Crystal & Space group & Method & Result \\
\hline
perovskite CaMnO$_3$ & Pnma & r2SCAN+U shifted to the HSE06 gap & refractive index n along [100] at λ = 589 nm 2.97; index of refraction for b-polarized light (589 nm) 2.94; RI at 589 nm (along c) 2.96 \\
LaCeO2Cl2 & P4mm & r2SCAN+U shifted to the HSE06 gap & refractive index at 589 nm (E ⊥ c) 1.96; RI at 589 nm (along c) 1.93 \\
RbCu$_2$(CN)$_3$·H$_2$O & P2$_1$/c & r2SCAN+rVV10 shifted to the HSE06 gap & refractive index n for 589 nm light polarised at 39° to the c axis 1.72; principal refractive index at 589 nm (35° from a) 1.90; index of refraction for b-polarized light (589 nm) 1.96 \\
Cs$_2$CuMoS$_4$ & Fddd & r2SCAN+rVV10 shifted to the HSE06 gap & refractive index n along [100] at λ = 589 nm 2.88; index of refraction for b-polarized light (589 nm) 2.09; RI at 589 nm (along c) 1.86 \\
Rb3KAg2H6 & P-3m1 & r2SCAN shifted to the HSE06 gap & refractive index at 589 nm (E ⊥ c) 1.82; RI at 589 nm (along c) 1.77 \\
C$_{14}$H$_{10}$Cl$_3$NO$_4$ & C2 & r2SCAN+rVV10 shifted to the HSE06 gap & principal refractive index at 589 nm (12° from a) 1.58; index of refraction for b-polarized light (589 nm) 1.89; refractive index n for 589 nm light polarised at 31° to the c axis 1.98 \\
C$_{28}$H$_{46}$Li$_2$N$_4$ & P$\bar{1}$ & r2SCAN+rVV10 shifted to the HSE06 gap & index of refraction at 589 nm along a principal axis tilted 26° from b 1.63; principal refractive index at 589 nm (51° from a) 1.80; refractive index n for 589 nm light polarised at 39° to the c axis 2.65 \\
AcNpRb$_2$Te$_4$ & P2/m & r2SCAN+rVV10 shifted to the HSE06 gap & index of refraction at 589 nm almost perpendicular to the ab-plane 2.43; index of refraction for b-polarized light (589 nm) 2.68; principal refractive index at 589 nm (3° from a) 2.78 \\
Ba2O(OH)2 & C2/m & r2SCAN shifted to the HSE06 gap & RI at 589 nm (along c) 1.79; refractive index along a* (λ = 589 nm) 1.84; index of refraction for b-polarized light (589 nm) 1.84 \\
Gd$_3$Fe$_4$CmO$_{12}$ & Pm & r2SCAN+U shifted to the HSE06 gap & index of refraction for b-polarized light (589 nm) 2.30; principal refractive index at 589 nm (4° from a) 2.32; index of refraction at 589 nm almost perpendicular to the ab-plane 2.34 \\
H$_2$SnSr$_3$ & Cmcm & r2SCAN+rVV10 shifted to the HSE06 gap & refractive index n along [100] at λ = 589 nm 2.52; index of refraction for b-polarized light (589 nm) 3.14; RI at 589 nm (along c) 2.59 \\
CsInVCl6 & P312 & r2SCAN+U+rVV10 shifted to the HSE06 gap & refractive index at 589 nm (E ⊥ c) 1.76; RI at 589 nm (along c) 1.71 \\
Ba$_{20}$IrO$_{48}$Ru$_{11}$ & Pm & r2SCAN shifted to the HSE06 gap & index of refraction for b-polarized light (589 nm) 2.30; refractive index n along [100] at λ = 589 nm 2.48; RI at 589 nm (along c) 2.81 \\
AlB$_6$BiO$_{18}$Sr$_6$ & R$\bar{3}$ & r2SCAN shifted to the HSE06 gap + SOC & refractive index at 589 nm (E ⊥ c) 1.77; RI at 589 nm (along c) 1.80 \\
AlInS$_5$Sr$_2$ & Cmc2$_1$ & r2SCAN shifted to the HSE06 gap & refractive index n along [100] at λ = 589 nm 2.40; index of refraction for b-polarized light (589 nm) 2.37; RI at 589 nm (along c) 2.37 \\
Li$_2$NaNpO$_4$ & Cm & r2SCAN shifted to the HSE06 gap & index of refraction for b-polarized light (589 nm) 1.89; RI at 589 nm (along c) 1.89; refractive index along a* (λ = 589 nm) 2.01 \\
Ba$_2$MoNpO$_6$ & I4/m & r2SCAN+U shifted to the HSE06 gap & refractive index at 589 nm (E ⊥ c) 3.19; RI at 589 nm (along c) 2.55 \\
CrRb$_2$Se$_2$ & Ibam & r2SCAN+rVV10 shifted to the HSE06 gap & refractive index n along [100] at λ = 589 nm 2.10; index of refraction for b-polarized light (589 nm) 2.30; RI at 589 nm (along c) 2.29 \\
Al$_2$EuO$_8$Si$_2$ & P$\bar{3}$c1 & r2SCAN shifted to the HSE06 gap & refractive index at 589 nm (E ⊥ c) 1.57; RI at 589 nm (along c) 1.58 \\
cotunnite-type Cl$_2$Sn & Pnma & r2SCAN+rVV10 shifted to the HSE06 gap & refractive index n along [100] at λ = 589 nm 2.29; index of refraction for b-polarized light (589 nm) 2.35; RI at 589 nm (along c) 2.25 \\
FrCm(SO$_4$)$_2$ & P$\bar{3}$ & r2SCAN shifted to the HSE06 gap & refractive index at 589 nm (E ⊥ c) 1.55; RI at 589 nm (along c) 1.57 \\
C14H11NO & P21 & r2SCAN+rVV10 shifted to the HSE06 gap & refractive index n for 589 nm light polarised at 43° to the c axis 1.70; principal refractive index at 589 nm (44° from a) 1.94; index of refraction for b-polarized light (589 nm) 2.06 \\
Cs$_3$O$_{10}$S$_2$V & P2/c & r2SCAN shifted to the HSE06 gap & principal refractive index at 589 nm (18° from a) 1.60; refractive index n for 589 nm light polarised at 38° to the c axis 1.64; index of refraction for b-polarized light (589 nm) 1.64 \\
C9H14CdKN3O10 & P-1 & r2SCAN+rVV10 shifted to the HSE06 gap & index of refraction at 589 nm along a principal axis tilted 37° from b 1.58; refractive index n for 589 nm light polarised at 43° to the c axis 1.66; refractive index n for 589 nm light polarised at 49° to the c axis 1.70 \\